DFT results

1. ordered GaTe0.5S0.5, Sn atom occupying a Ga lattice site (next to 1 Ga and 3 Te) in a sheet, substitution level 1/18: HSEsol (remark: doubtful) CBM depth below vacuum 3.7 eV